DFT results

Li2TiBr6 [#162]
functional: vdW-DF-C09
mean atomic volume: 23.7 Å3/atom

Cs2PdH6 [Fm-3m]
functional: r2SCAN
incompressibility: 13 GPa

ScYO3 [#148]
functional: PBEsol
remark: without LO-TO splitting
ω_max(Γ): 611 cm^-1

La2Rh3Cd [R-3m]
functional: PET-MAD-S 1.6 (machine-learned potential)
incompressibility: 104 GPa